With r2SCAN meta-GGA, we obtain for palladium at the cobalt position (site 2 of 2) in Co2NiCuAl4 (Pmm2) (1 out of 8) a cell parameter a of 2.848 Å, a lattice constant b of 4.089 Å, a length of lattice vector c of 8.210 Å, an average distance from the dopant site to its 8 nearest neighbors of 2.539 Å and a relative change in volume per atom of 1.644 %. With DFT (PBEsol), we obtain for a V8Au(101) slab (I4/mmm) (t_film = 11.6 Å) a surface energy of 2.76 J m⁻². Calculations on a Rb2NiBr5(100) slab (I4mm) (t_film = 11.1 Å) with DFT (PBEsol) yield a magnetic moment per atom of 0.12 μ_B/atom. Calculations on the (001) surface of TaNbC2 (I41/amd) (11.1 Å film) with r²SCAN+SOC (remark: doubtful: it includes the strain energy of another functional's geometry) yield a surface energy of 1.60 J m⁻². Calculations on Na3Ba3PBi2 (P31m) with r2SCAN meta-GGA yield a cell parameter a of 8.460 Å and a length of lattice vector c of 5.022 Å. Calculations on lithium at the palladium position (site 6 of 7) in Pd13B2 (P-1) (1 out of 26) with DFT (PBEsol) yield a DOS within ~0.4 eV of EF of 0.890 states/eV per atom. Calculations on Hf4MoPd (P4/mmm) with DFT (PBEsol) yield a second-order elastic constant C33 of 193.3 GPa, a second-order elastic constant C44 of 29.15 GPa, a νH of 0.373, a speed of sound (longitudinal, polycrystalline) of 3.820 km/s, a transverse wave speed cT in a polycrystalline solid of 1.720 km/s and a ΘD (elastic) of 217.5 K. With DFT (PBEsol), we obtain for CaPdO3 (P6322) a mean atomic volume of 13.3 Å3/atom. Calculations on Hf substituting for Sc in C15 ScIr2 (Fd-3m) (1 in 8) with DFT (PBEsol) (remark: doubtful: the average over energy may be far from the value at the Fermi level itself, and can even change the other way) yield a DOS within ~0.4 eV of EF of 0.785 states/eV per atom. With HSE06 hybrid DFT, we obtain for the (100) surface of V2AuS4 (Imm2) (4.7 Å film) a theoretical band gap of 0.00 eV. With HSE06 hybrid DFT, we obtain for an Y2Pt6P(0001) slab (R-3m) (t_film = 11.3 Å) (remark: doubtful: it includes the strain energy of another functional's geometry) a surface energy of 0.97 J m⁻². With r2SCAN meta-GGA, we obtain for a CsHSe(010) slab (P21/m) (t_film = 11.1 Å) a theoretical band gap of 3.25 eV. Calculations on the (100) surface of SrRhPdP2 (I-4m2) (8.3 Å film) with r2SCAN meta-GGA yield a surface energy of 0.88 J m⁻². Calculations on MnCuFe8Pd4Ni2 (I4/mmm) with PET-OMat-S (machine-learned potential) yield an isotropic shear modulus μ (Hill approximation) of 69.40 GPa, a VRH-averaged elastic modulus E of 173.9 GPa, a frequency of the highest optical mode at Γ in the computed cell of 264.8 1/cm, an energy of mixing ΔE_mix (reference states: MnFe4Pd2Ni and CuFe4Pd2Ni, both in space group P4/mmm) of 13.38 meV atom⁻¹, a νH of 0.253 and a speed of sound (longitudinal, polycrystalline) of 4.817 km/s. With PBEsol+DMFT, we obtain for germanium at the cobalt position in B2 CoGa (Pm-3m) (1 out of 16) a maximum dynamically screened moment of a d shell in the paramagnetic state of 0.315 Bohr magnetons and a highest instantaneous on-site magnetic moment of the d electrons of 1.401 Bohr magnetons. With OFR2, we obtain for BaPdP (I41md) a DOS within ~0.2 eV of EF of 0.600 states/eV per atom.